DFT results

compound  system  method  heat of solution of Pt [eV]  heat of solution of Pt at saturation [eV]  change of volume by one atom of Pt [Å³]
D03 Ta₃W  dilute-limit Pt incorporation  DFT (PBEsol)  -1.82  0.01  -1.8